Computed values

HSE06-D3(BJ)//r2SCAN+rVV10 predicts that the reaction Hf(NMe2)2* + F* + Ga(NMe2)3(g) → Hf(NMe2)3* + GaF(NMe2)2(g) at a top Hf atom (originally bonded to 5 F and 1 O) on amorphous HfO2 with 6.7×10¹⁴ F atoms/cm² (lateral cell area of 1.19 nm²) (remark: not checked against measurements; one patch of a glass that a learned potential made; the surface is metastable, as it has a lower form) has a reaction energy of the ligand uptake step of 0.58 eV.
HSE06-D3(BJ)//r2SCAN+rVV10 gives the reaction Al(NMe2)2* + F* + Ga(NMe2)3(g) → Al(NMe2)3* + GaF(NMe2)2(g) at a top Al atom (originally bonded to 3 O and 3 F) on fluorinated α-Al2O3(0001) with 15.3×10¹⁴ F/cm² (lateral cell area of 1.37 nm²) (remark: not checked against measurements; a state may be metastable; the last uptake includes an O atom's return to its site) a reaction energy of the ligand uptake step of 1.26 eV.
rev-vdW-DF2//r2SCAN+rVV10 gives the reaction Hf(OCH3)* + F* + Si(CH3)3(OCH3)(g) → Hf(OCH3)2* + SiF(CH3)3(g) at a top Hf atom (originally bonded to already come out onto the surface, 6.3 Å from its site, and has 6 F) on fluorinated monoclinic HfO2(-111), with 18.3 F per nm² (in a rebuilt form of the surface, 1.31 nm² cell) (remark: not checked against measurements; includes a rearrangement of the surface; the surface has many rebuilt forms, and lower ones may exist; the surface is metastable, as it has a lower form) a reaction energy of the ligand uptake step of -0.30 eV.
rev-vdW-DF2//r2SCAN+rVV10 gives the reaction ZrH* + F* + H2(g) → ZrH2* + HF(g) at a top Zr atom (originally bonded to 6 F) on β-phase ZrF4(100) (lateral cell area of 1.54 nm²) (remark: not checked against measurements) a reaction energy of the ligand uptake step of 2.10 eV.
ωB97M-V//r2SCAN+rVV10 predicts that the reaction Al* + NMe3(g) → Al(NMe3)* at the added Al atom (originally bonded to 5 F) on α-AlF3(01-12) with a single AlF3 ad-unit (lateral cell area of 1.92 nm²) (remark: not checked against measurements; a state may be metastable) has a reaction energy of the ligand uptake step of -1.27 eV.
HSE06-D3(BJ)//r2SCAN+rVV10 gives the reaction Ga* + F* + HCl(g) → GaCl* + HF(g) at a top Ga atom (originally bonded to 6 F) on GaF3(01-12) at its sixfold site (2.01 nm² cell) (remark: not checked against measurements) a reaction energy of the ligand uptake step of -0.31 eV.
ωB97M-V//r2SCAN+rVV10 gives the reaction Ti(OCH3)2* + CH3OH(g) → Ti(OCH3)3* + H* (on O) at a top Ti atom (originally bonded to 5 O) on pristine (101) facet of anatase TiO2 (lateral cell area of 1.55 nm²) (remark: not checked against measurements; a state may be metastable; the last uptake includes an O atom's return to its site) a reaction energy of the ligand uptake step of -0.53 eV.
HSE06-D3(BJ)//r2SCAN+rVV10 predicts that the reaction Al* + F* + SiCl4(g) → AlCl* + SiFCl3(g) at a top Al atom (originally bonded to 4 F and 2 O) on amorphous AlOF (in a rebuilt form of the surface, 1.39 nm² cell) (remark: not checked against measurements; one site of one small amorphous model) has a reaction energy of the ligand uptake step of -0.32 eV.
RPBE//r2SCAN+rVV10 gives the reaction HfI3* + F* + HI(g) → HfI4* + HF(g) at a top Hf atom (originally bonded to 6 F) on amorphous HfF4 (1.39 nm² cell) (remark: not checked against measurements; a state may be metastable; one site of one small amorphous model) a reaction energy of the ligand uptake step of 0.99 eV.
r2SCAN+rVV10 gives the reaction Y* + F* + H(Me2amd)(g) → Y(Me2amd)* + HF(g) (Me2amd = N,N'-dimethylacetamidinate) at a top Y atom (originally bonded to 8 F) on (010) YF3 (lateral cell area of 1.66 nm²) (remark: not checked against measurements) a reaction energy of the ligand uptake step of 0.67 eV.
ωB97M-V//r2SCAN+rVV10 predicts that the reaction La* + THF(g) → La(THF)* at a top La atom (originally bonded to 9 F) on (0001) LaF3 (lateral cell area of 1.33 nm²) (remark: not checked against measurements) has a reaction energy of the ligand uptake step of -0.97 eV.
rev-vdW-DF2//r2SCAN+rVV10 gives the reaction Ga(CH3COO)* + CH3COOH(g) → Ga(CH3COO)2* + H* (on O) at a top Ga atom (originally bonded to 3 O) on bare (010) face of beta-phase Ga2O3 (lateral cell area of 1.37 nm²) (remark: not checked against measurements; a state may be metastable; the surface is metastable, as it has a lower form) a reaction energy of the ligand uptake step of -2.70 eV.
r2SCAN+rVV10 predicts that the reaction Ni* + CH3OH(g) → Ni(OCH3)* + H* (on O) at a top Ni atom (originally bonded to 5 O) on bare NiO(100) (1.38 nm² cell) (remark: not checked against measurements) has a reaction energy of the ligand uptake step of 0.29 eV.
ωB97M-V//r2SCAN+rVV10 predicts that the reaction Zr* + F* + HCl(g) → ZrCl* + HF(g) at the added Zr atom (originally bonded to 6 F) on β-phase ZrF4(100) with a single added ZrF4 unit (lateral cell area of 1.54 nm²) (remark: not checked against measurements) has a reaction energy of the ligand uptake step of 0.29 eV.
r2SCAN+rVV10 gives the reaction Mg(NH3)* + NH3(g) → Mg(NH3)2* at a top Mg atom (originally bonded to 5 Cl) on (10-14) MgCl2 (lateral cell area of 1.56 nm²) (remark: not checked against measurements; a state may be metastable) a reaction energy of the ligand uptake step of -0.74 eV.
ωB97M-V//r2SCAN+rVV10 gives the reaction Sc(Me2amd)* + F* + H(Me2amd)(g) → Sc(Me2amd)2* + HF(g) (Me2amd = N,N'-dimethylacetamidinate) at a top Sc atom (originally bonded to 5 F) on ScF3(100) at its fivefold site (1.62 nm² cell) (remark: not checked against measurements; a state may be metastable; crowded by its periodic images) a reaction energy of the ligand uptake step of 1.35 eV.